Calculations on HF-induced Si–H bond breaking in the silicon model cluster SiH(SiH₃)₂–H in water (4 added explicit waters, c(etchant) = 1 mol/L, along the associative path) with PBE0-D3(BJ)/SMD//B3LYP-D4 (remark: this method missed its lab check) yield a ΔG‡(25 °C, largest rise from reactants or any earlier minimum) of 83.0 kJ/mol and a log10 k (Eyring, per bond, k in s⁻¹, 25 °C, 1 M etchant) of -1.7.
Calculations on the aqueous cleavage of the Si-O bond of Si(CH3)3-OH (a cluster model of a low-k organosilicate) by water (helped by H3PO4) (3 further explicit waters, etchant at 1 mol/L, associative path) with ωB97M-V/C-PCM//B3LYP-D4 (remark: this method missed its lab check) yield a ΔG‡(25 °C, largest rise from reactants or any earlier minimum) of 85.0 kJ/mol and a log10 k (Eyring, per bond, k in s⁻¹, 25 °C, 1 M etchant) of -2.1.
Calculations on acid hydrolysis of the Si–O bond in the SiO₂ cluster model Si(OSiH₃)F₂-OSiH₃ by aqueous H₃O⁺ (4 added explicit waters, c(etchant) = 1 mol/L, along the associative path) with PBE0-D3(BJ)/SMD//B3LYP-D4 (remark: this method missed its lab check; probably too high, as the hydronium must stay beside the bond) yield a ΔG‡(25 °C, largest rise from reactants or any earlier minimum) of 65.5 kJ/mol and a log10 k (Eyring, per bond, k in s⁻¹, 25 °C, 1 M etchant) of 1.3.
With ωB97M-V/C-PCM//B3LYP-D4, we obtain for the aqueous cleavage of the Si-N bond of Si(NHSiH3)2(NH2)-NHSiH3 (a cluster model of silicon nitride) by OH⁻ with N(CH3)4⁺ (3 further explicit waters, etchant at 1 mol/L, its parts already together, associative path) (remark: this method missed its lab check; ωB97M-V's Si-N barriers are far below those from measured etch rates) a ΔG‡(25 °C, largest rise from reactants or any earlier minimum) of 52.3 kJ/mol and a log10 of the reaction rate per bond in 1/s from the Eyring equation at 25 °C with the preassociated etchant complex at 1 M of 3.6.